Simulation summary

Calculations on Ni6S5 [Cmc21, orthorhombic] with r²SCAN yield a total magnetic moment per atom of 0.00 μB/atom. With rev-vdW-DF2, we obtain for Sb2Se4Si [R-3m, rhombohedral] a total magnetic moment per atom of 0.00 μB/atom. With r²SCAN, we obtain for Ta4Ru [I4/m] a total magnetic moment per atom of 0.00 μB/atom. With r2SCAN+rVV10, we obtain for pseudocubic CdIn2Se4 a total magnetic moment per atom of 0.00 μB/atom. With r²SCAN, we obtain for In17Sn12 [I-43m] a total magnetic moment per atom of 0.00 μB/atom. Calculations on CaPtAl2 [Cmcm] with r²SCAN yield a total magnetic moment per atom of 0.00 μB/atom. With r²SCAN, we obtain for Tb5Pd2Sb [I4/mcm] (remark: 4f moments left out) a total magnetic moment per atom of 0.00 μB/atom. With r2SCANh, we obtain for ordered Sn0.9375Ge0.0625S2 [R-3m, rhombohedral] a total magnetic moment per atom of 0.00 μB/atom. With r²SCAN, we obtain for Ir2NbAl [P4/mmm] a total magnetic moment per atom of 0.00 μB/atom. Calculations on La2CdO4 [C2/m] with HSE06 yield a total magnetic moment per atom of 0.00 μB/atom. With r2SCAN+rVV10, we obtain for ErFeRu [Imma, orthorhombic] (remark: 4f moments left out) a total magnetic moment per atom of 0.90 μB/atom. Calculations on BN3Ti4 [Pm-3m, cubic] with r²SCAN yield a total magnetic moment per atom of 0.00 μB/atom. With HSE06, we obtain for Ca4As2S [I-42d] a total magnetic moment per atom of 0.00 μB/atom. With r²SCAN, we obtain for InMg4 [P21/m, monoclinic] a total magnetic moment per atom of 0.00 μB/atom. With r²SCAN, we obtain for ordered BeTe0.6Se0.4 [C2, monoclinic] a total magnetic moment per atom of 0.00 μB/atom. With r2SCAN+rVV10, we obtain for Cl2HgKNO3 [P63/mmc, hexagonal] a total magnetic moment per atom of 0.00 μB/atom.